Simulation summary

Crystal  Space group  Functional  V/N [Å3/atom]
OsIn3  P42/mnm  HSEsol  22